Computed values

(10-10) face of beta-Si3N4 carrying 4.5 NH2 sites and 4.5 NH sites per nm², band of the Si-N stretch of NH bonded to Hf and Si (mixed with the Si-N stretch of NH2 bonded to Si; one mode per cell) at the reacting site after the step N-H* + HfCl4 → N-HfCl3* + HCl, simulation cell of 1.3 nm²
functional: r²SCAN+rVV10
remark: not checked against measurements; the product may have lower forms
infrared intensity (per cell, field normal to the surface): 140 km/mol

amorphous InGaZnO4 with 6.9 OH/nm², band of the antisymmetric Zn-O stretch of O bonded to Al and two Zn (one mode per cell) at the reacting site after the step O-AlCl2* + H2O → O-AlCl(OH)* + HCl (earlier: AlCl3 monomer binds at O-H and loses Cl as HCl), simulation cell of 1.2 nm²
functional: DFT-PBEsol
remark: not checked against measurements; one small patch, and a learned potential made the glass; the product may have lower forms
infrared intensity (per cell, field normal to the surface): 1.2 km/mol

H/Si(110) (H-capped everywhere but the reacting site), band of the bend of SiH bonded to three Si (8 modes per cell) beside the reacting site before the step SnCl4(g) → SnCl3* + Cl* (at two bonded surface atoms (bare Si and bare Si)), simulation cell of 1.3 nm²
functional: DFT-PBEsol
remark: not checked against measurements
infrared intensity (per cell, field normal to the surface): 3.4 km/mol

bare Pt(111), band of the Pt-O stretch of O bonded to Pt and Ru (mixed with the symmetric Pt-O stretch of O bonded to three Pt; 2 modes per cell) at the reacting site after the step RuO4 → RuO3* + O*, 1.1 nm² cell
functional: r²SCAN+rVV10
remark: not checked against measurements; the product may have lower forms
infrared intensity (per cell, field normal to the surface): 4.6 km/mol